Calculated properties

rhombohedral yttrium oxide fluoride (R-3m, no. 166) (element: F) was studied in an NMR calculation (GIPAW in PBEsol), where its largest NMR shielding tensor span among fluorine-19 sites equals 80 ppm.

BaPdF4 (I4/mcm, no. 140) (element: F) was studied in an NMR calculation (GIPAW in PBEsol), where its largest NMR shielding tensor span among fluorine-19 sites equals 653 ppm.